Relaxed structures from a DFT study of Si3N4 (P31c); α-Si3N4-type structure, in tension along [10-10]

They can include metastable forms, forms that only their symmetry keeps from distorting, and reference structures, such as a clean host or a free molecule. Many lattices were held, and may come from another functional.

The crystal (Si3N4), relaxed in RPBE with its tensile strain held at 16.93% and its other strains free:
{"group": "Cc", "cell": {"a": 7.602, "b": 15.888, "c": 5.551, "beta": 90.85}, "sites": [["N", "4a", 0.0054, 0.3324, 0.3938], ["N", "4a", 0.1279, 0.4761, 0.0737], ["N", "4a", 0.1484, 0.1992, 0.0649], ["N", "4a", 0.2243, 0.175, 0.5542], ["N", "4a", 0.3123, 0.0149, 0.822], ["N", "4a", 0.3366, 0.348, 0.3012], ["N", "4a", 0.3455, 0.3376, 0.8101], ["N", "4a", 0.4928, 0.4954, 0.0458], ["Si", "4a", 0.0315, 0.4502, 0.3561], ["Si", "4a", 0.1783, 0.2588, 0.3385], ["Si", "4a", 0.2078, 0.0456, 0.5492], ["Si", "4a", 0.3009, 0.2177, 0.8332], ["Si", "4a", 0.3257, 0.4163, 0.0459], ["Si", "4a", 0.4626, 0.3728, 0.5546]]}
